DFT results

According to r2SCAN+SOC, KNa2LaBr6 (R3) has a valence spin splitting of 3 meV, a valence spin splitting coefficient α of 0.10 eV Å and a conduction spin splitting of 3 meV.
According to DFT (r2SCAN), triclinic S24Ta14Zn3 (P1, No. 1) has an elastic constant (C44) of 38.2 GPa, an elastic constant (C55) of 38.5 GPa, an elastic constant (C66) of 81.6 GPa, an elastic constant (C14) of 3.2 GPa, an elastic constant (C15) of 1.2 GPa and an elastic constant (C16) of 1.3 GPa.
According to r2SCAN+rVV10, monoclinic I2PRa3 (C2/m, No. 12) has a states at the Fermi level per eV per atom of its element (Ra 6d) of 0.75, a states at the Fermi level per eV per atom of its element (P 3p) of 0.064 and a states at the Fermi level per eV per atom of its element (I 5p) of 0.034.
At the DFT (r2SCAN) level, orthorhombic NPdSc3 (Cmcm, No. 63) shows a volume of 16.6 Å³/atom.
According to DFT (r2SCAN), tetragonal CoLa2RaS5 (I4/mcm, No. 140) has a hole mass (in the ab plane) of 1.8 m_e and a hole mass (along c) of 1.9 m_e.
At the DFT (r2SCAN) level, Ir5BeGa4 (P4/mmm) shows a reflectance (450 nm) of 45 %, a reflectance (550 nm) of 46 %, a reflectance (633 nm) of 48 % and a reflectance (650 nm) of 49 %.
According to DFT (r2SCAN), rhombohedral O6SbSr3 (R-3, No. 148) has a density of 5.16 g/cm³.
At the DFT (r2SCAN) level, CaPdAu (Imma) shows a volume of 19.9 Å³/atom.
At the DFT (r2SCAN) level, cubic AuIrV6 (Pm-3, No. 200) shows a theoretical band gap of 0.00 eV.
At the DFT (r2SCAN) level, tetragonal AuNi2Ta (I-4m2, No. 119) shows a reflectance (450 nm) of 58 %, a reflectance (550 nm) of 55 %, a reflectance (633 nm) of 53 % and a reflectance (650 nm) of 53 %.
At the r2SCAN+rVV10 level, rhombohedral BiSbSnZn (R3m, No. 160) shows a field gradient Vzz (Zn) of 4.21 ×10²¹ V/m², a field gradient's asymmetry (Zn) of 0.00, a quadrupole coupling size (Zn) of 12.4 MHz, a highest NQR line (Zn) of 3.73 MHz, a field gradient Vzz (Sn) of -9.41 ×10²¹ V/m² and a field gradient's asymmetry (Sn) of 0.00.
According to DFT (r2SCAN), Ta3W2Mo3 (Immm) has an absorption of a small sphere in water (400 to 700 nm) of 11 μm²/μm³ and an absorption of a small sphere in water (700 to 1350 nm) of 4.2 μm²/μm³.
According to DFT (r2SCAN), Ca3BiRu4O14 (R-3m) has a bulk modulus of 169 GPa.
According to r2SCAN+rVV10, orthorhombic Bi2HfS5 (Cmcm, No. 63) has a mean Bader charge (Bi) of 1.45 e, a mean Bader charge (Hf) of 2.25 e and a mean Bader charge (S) of -1.03 e.
According to r2SCAN+rVV10, monoclinic CoS6Ta2 (C2/m, No. 12) has a field gradient Vzz (Co) of 8.86 ×10²¹ V/m², a field gradient's asymmetry (Co) of 0.64, a quadrupole coupling size (Co) of 90.0 MHz, a highest NQR line (Co) of 18.4 MHz, a field gradient Vzz (Ta) of -15.3 ×10²¹ V/m² and a field gradient's asymmetry (Ta) of 0.56.
According to DFT (r2SCAN), Cs3YF6 (P21/c) has a formation energy of -3.57 eV/atom.
According to DFT (r2SCAN), hexagonal B2Ga3Ir6Sn2 (P-62m, No. 189) has an absorption of a small sphere in water (400 to 700 nm) of 14 μm²/μm³ and an absorption of a small sphere in water (700 to 1350 nm) of 8.1 μm²/μm³.
At the DFT (r2SCAN) level, Nb4GeC2 (Cmcm) shows a mean Bader charge (Nb) of 1.26 e, a mean Bader charge (Ge) of -1.30 e and a mean Bader charge (C) of -1.88 e.
According to DFT (r2SCAN), tetragonal Au4NiSc5 (P4/mmm, No. 123) has a colour CIELAB (L*) of 64, a colour CIELAB (a*) of 11, a colour CIELAB (b*) of 4 and a colour CIELAB (C*) of 12.
At the DFT (r2SCAN) level, tetragonal Fe2Ga2PtRhTi2 (P-4m2, No. 115) shows a field gradient Vzz (Ga) of -0.77 ×10²¹ V/m², a field gradient's asymmetry (Ga) of 0.80, a quadrupole coupling size (Ga) of 3.19 MHz and a highest NQR line (Ga) of 1.76 MHz.
At the hybrid DFT (HSE06) level, MnSiB (P21/m) shows a theoretical band gap of 0.00 eV.
At the DFT (r2SCAN) level, orthorhombic CuHf2NaSe5 (Cmcm, No. 63) shows a hole mass (along a) of 0.20 m_e, a hole mass (along c) of 0.69 m_e and a hole mass (along b) of 10 m_e.
At the r2SCAN+U level, monoclinic Ba2CuF14Mn2 (C2/c, No. 15) shows a mean Bader charge (Ba) of 1.78 e, a mean Bader charge (Cu) of 1.45 e, a mean Bader charge (Mn) of 2.26 e and a mean Bader charge (F) of -0.68 e.
According to DFT (r2SCAN), beta-MoB2 (R-3m) has a colour CIELAB (L*) of 74, a colour CIELAB (a*) of 0.00, a colour CIELAB (b*) of 4 and a colour CIELAB (C*) of 4.
According to DFT (r2SCAN), orthorhombic Mg3Pd5 (Pbam, No. 55) has an absorption of a small sphere in water (400 to 700 nm) of 21 μm²/μm³ and an absorption of a small sphere in water (700 to 1350 nm) of 4.6 μm²/μm³.
At the DFT (r2SCAN) level, tetragonal MoNb14Sn (P4/mmm, No. 123) shows an absorption of a small sphere in water (400 to 700 nm) of 13 μm²/μm³ and an absorption of a small sphere in water (700 to 1350 nm) of 3.5 μm²/μm³.
According to DFT (r2SCAN), Ti3FeRh2 (Cmmm) has a magnetisation of 0.16 T and a spin polarisation at Fermi level of 30 %.
At the DFT (r2SCAN) level, monoclinic Ca2S6Sc3 (C2/m, No. 12) shows a resistivity times mean free path along worst axis of 38.9 ×10⁻¹⁶ Ω m².
According to r2SCAN+rVV10, monoclinic Au2SnTe (P2_1/m, No. 11) has a mean Bader charge (Au) of -0.38 e, a mean Bader charge (Sn) of 0.79 e and a mean Bader charge (Te) of -0.03 e.
According to hybrid DFT (HSE06), rhombohedral BaF6Ga (R-3m, No. 166) has a theoretical gap of one spin of 9.68 eV.
At the r2SCAN+U level, BaCaNiF6 (P-31c) shows a mean Bader basin volume (Ba) of 26.5 Å³, a mean Bader basin volume (Ca) of 11.7 Å³, a mean Bader basin volume (Ni) of 8.9 Å³ and a mean Bader basin volume (F) of 16.9 Å³.
At the r2SCAN+rVV10 level, MnAl2Te4 (P-42m) shows a volume of 31.3 Å³/atom.